DFT results

W5Mo3 (Pm)
functional: DFT-PBEsol
min. optical phonon freq. at Γ (imag. as negative): 99.99 1/cm
dimensionless electron–phonon coupling λel-ph: 0.311
electron mean free path at 300 K: 8.688 nm

Hg3CdS2Se2 (Cmm2)
functional: DFT-PBEsol
min. optical phonon freq. at Γ (imag. as negative): 19.31 1/cm